DFT results

## LaMnRhO4 (P2_1, #4)
r2SCAN+U results
density: 6.88 g/cm³
energy above competing phases: 106 meV/atom

## Fe2GeO5(100) surface (P2/m, #10)
r²SCAN results
surface energy: 0.79 J/m2